| crystal | space group | method | high-frequency dielectric constant | refraction index | birefringence | sub-bandgap reflectance | clamped-ion polarisability [Å³ per formula unit] |
|---|---|---|---|---|---|---|---|
| Na5Tm4Si4O16F | I-4 | hybrid DFT (HSE06) | 2.87 | 1.69 | 0.013 | 0.066 | 31.9 |